aqueous-phase hydrolysis of the Si-Ge linkage by H3O⁺ in the SiH3-GeH3 cluster representing SiGe, with 3 extra water molecules treated explicitly, 1 mol L⁻¹ etchant, direct pathway involving no adduct
functional: LC-ωPBE-D3(BJ)/SMD//B3LYP-D4
remark: this method missed its lab check; probably too high, as the hydronium must stay beside the bond; ωB97M-V's barriers for Ge and SiGe are far above those from measured etch rates
maximum Gibbs energy rise from the reactants or any minimum to a later transition state at 25 °C: 171.7 kJ mol⁻¹
common logarithm of the transition-state theory (TST) rate per bond per second in 1 molar etchant at 25 °C: -17.3

the aqueous oxidation of the Si-H bond of Si(SiH3)3-H (a cluster model of silicon) by H2O2, no further explicit waters, etchant at 1 mol/L, one-step oxidation
functional: r2SCAN-D4/SMD//B3LYP-D4
remark: this method missed its lab check; a closed shell was kept, though an open one is lower; B3LYP-D4 and ωB97M-V disagree, so the saddle may be misplaced
maximum Gibbs energy rise from the reactants or any minimum to a later transition state at 25 °C: 99.4 kJ mol⁻¹
common logarithm of the transition-state theory (TST) rate per bond per second in 1 molar etchant at 25 °C: -4.6

wet-etch reaction in which aqueous HF2⁻ breaks the Si-Si bond of silicon modeled as a SiH2(SiH3)-SiH3 cluster, no further explicit waters, etchant at 1 mol/L, an alternative to the lowest path found, direct path with no adduct
functional: ωB97M-V/SMD//B3LYP-D4
remark: this method missed its lab check; with so few waters the barrier may be far off
maximum Gibbs energy rise from the reactants or any minimum to a later transition state at 25 °C: 73.8 kJ mol⁻¹

the aqueous cleavage of the Ge-H bond of GeH2(GeH3)-H (a cluster model of germanium) by NH2O⁻, 3 further explicit waters, etchant at 1 mol/L, an alternative to the lowest path found, associative path
functional: LC-ωPBE-D3(BJ)/SMD//B3LYP-D4
remark: this method missed its lab check; ωB97M-V's barriers for Ge and SiGe are far above those from measured etch rates
maximum Gibbs energy rise from the reactants or any minimum to a later transition state at 25 °C: 128.5 kJ mol⁻¹

SiF3-OSiH3 + NH2OH(aq) (Si–O cleavage, attack via the etchant's O, SiO2 cluster model), 3 extra explicit H2O, [etchant] = 1 M, associative alternative to the lowest pathway found
functional: PBE0-D3(BJ)/SMD//B3LYP-D4
remark: this method missed its lab check
maximum Gibbs energy rise from the reactants or any minimum to a later transition state at 25 °C: 52.0 kJ mol⁻¹

breaking of the Ge-Si bond in a cluster model of SiGe, Ge(SiH3)2(OH)-SiH3, by HF with H3O⁺ participation in the aqueous phase, 3 further explicit waters, etchant at 1 mol/L, its parts already together, an alternative to the lowest path found, dissociative path
functional: ωB97M-V/SMD//B3LYP-D4
remark: this method missed its lab check; rough, as a constrained structure stands in for a saddle; ωB97M-V's barriers for Ge and SiGe are far above those from measured etch rates
maximum Gibbs energy rise from the reactants or any minimum to a later transition state at 25 °C: 177.3 kJ mol⁻¹

aqueous cleavage of the Si-C bond of Si(OH)2F-CH2SiH3 (a cluster model of SiC or SiCO) by water (helped by ethylenediamine), associative pathway, 3 additional explicit waters, etchant concentration 1 mol/L
functional: ωB97M-V/C-PCM//B3LYP-D4
remark: this method missed its lab check
maximum Gibbs energy rise from the reactants or any minimum to a later transition state at 25 °C: 124.8 kJ mol⁻¹
common logarithm of the transition-state theory (TST) rate per bond per second in 1 molar etchant at 25 °C: -9.1

Si-N bond breaking by H2O in the water-solvated SiF3-N(CH3)2 cluster model of SiCN, neat H₂O, 3 added explicit H₂O, associative route other than the lowest-lying one located
functional: r2SCAN-D4/SMD//B3LYP-D4
remark: this method missed its lab check; a structure keeps a stray imaginary mode; ωB97M-V's Si-N barriers are far below those from measured etch rates
maximum Gibbs energy rise from the reactants or any minimum to a later transition state at 25 °C: 50.0 kJ mol⁻¹

the aqueous cleavage of the Si-N bond of Si(NHSiH3)(NH2)2-NH2 (a cluster model of silicon nitride) by F⁻ with NH4⁺, 3 further explicit waters, etchant at 1 mol/L, its parts already together, associative path
functional: LC-ωPBE-D3(BJ)/SMD//B3LYP-D4
remark: this method missed its lab check; ωB97M-V's Si-N barriers are far below those from measured etch rates
maximum Gibbs energy rise from the reactants or any minimum to a later transition state at 25 °C: 41.3 kJ mol⁻¹
log10(k_Eyring/s⁻¹) per bond at 25 °C with 1 mol/L pre-associated etchant: 5.6

cleavage of the Ga–O bond by aqueous F⁻ in the GaF2(H2O)-OGa(OH)2(H2O) cluster model of Ga2O3, 3 additional explicit waters, etchant concentration 1 mol/L, via initial coordination of the entering group to the metal
functional: LC-ωPBE-D3(BJ)/SMD//B3LYP-D4
remark: this method missed its lab check; the metal has fewer neighbors than in many solids, so may react far more easily than its film; the metal may hold too few waters; ωB97M-V's barriers on metals are below measured ones; forms with a further bridge, which can be much lower, were left out
maximum Gibbs energy rise from the reactants or any minimum to a later transition state at 25 °C: 35.4 kJ mol⁻¹
common logarithm of the transition-state theory (TST) rate per bond per second in 1 molar etchant at 25 °C: 6.6